DFT results

When CrVO4-type InPO₄ is calculated with r2SCAN, the enthalpy of formation is -2.25 eV atom⁻¹.
When Ru₃HoC (Pm3̄m) is calculated with r2SCAN, the enthalpy of formation is -0.28 eV atom⁻¹.
When SnTi₂PbO₆ (P4/mmm) is calculated with r2SCAN, the enthalpy of formation is -2.43 eV atom⁻¹.
We ran r²SCAN+rVV10 on Ba4Ge2Te5Se3 (P1) and found that its enthalpy of formation is -1.39 eV atom⁻¹.
When Mo₂PrSi₂C (P4/mmm) is calculated with r2SCAN, the enthalpy of formation is -0.48 eV atom⁻¹.
We ran r²SCAN+rVV10 on VTi₂Te₄ (C2/m) and found that its enthalpy of formation is -0.82 eV atom⁻¹.
When ordered Mg₀.₂₅Hg₀.₅Cd₀.₂₅Se (I4̄2m) is calculated with r²SCAN+rVV10, the enthalpy of formation is -0.65 eV atom⁻¹.
We ran r2SCAN on Ca3BN3 (P4/mmm) and found that its enthalpy of formation is -1.27 eV atom⁻¹.
We ran r2SCAN on Co₃Ge₂Si (P1) and found that its enthalpy of formation is -0.15 eV atom⁻¹.
We ran r2SCAN on Sn₂RhCa (Cmcm) and found that its enthalpy of formation is -0.70 eV atom⁻¹.
We ran r²SCAN+rVV10 on TeBrO3F5 (P21/c) and found that its enthalpy of formation is -1.25 eV atom⁻¹.
We ran LDA on Al₃Ir (P6₃/mmc) and found that its enthalpy of formation is -0.67 eV atom⁻¹.
When MoHfO₄ (I4₁/amd) is calculated with r²SCAN+U, the enthalpy of formation is -2.93 eV atom⁻¹.
When ordered Cd₀.₂Zn₀.₈O (P3m1) is calculated with r2SCAN, the enthalpy of formation is -1.51 eV atom⁻¹.
When Ca₄Se₃ (R3̄m) is calculated with r²SCAN+rVV10, the enthalpy of formation is -1.95 eV atom⁻¹.
We ran r²SCAN+rVV10 on α-Mg2V2O7 (P21/c) and found that its enthalpy of formation is -2.82 eV atom⁻¹. In experiments on Mg2V2O7 (triclinic, P-1), the formation enthalpy is -2835.9 kJ/mol, or -2.672 eV/atom (298 K).
When AgMgGaTe3 (Cm) is calculated with r2SCAN, the enthalpy of formation is -0.55 eV atom⁻¹.
We ran r2SCAN on Ca₅P₃O₁₂ (P6₃/m) and found that its enthalpy of formation is -3.08 eV atom⁻¹.
We ran HSE06 on InHg₂CuSe₄ (I4̄) and found that its enthalpy of formation is -0.46 eV atom⁻¹.
When W₅Ta₃ (Im3̄m) is calculated with r2SCAN, the enthalpy of formation is -0.10 eV atom⁻¹.
We ran HSE06 on Bi₃TeO₉B (P6₃) and found that its enthalpy of formation is -1.41 eV atom⁻¹.
When Cu₃O₂ (R3̄m) is calculated with r2SCAN, the enthalpy of formation is -0.49 eV atom⁻¹.
When GaCuTeSe (Cc) is calculated with r²SCANh, the enthalpy of formation is -0.50 eV atom⁻¹.
When α-TaBiO₄ is calculated with HSE06, the enthalpy of formation is -2.26 eV atom⁻¹.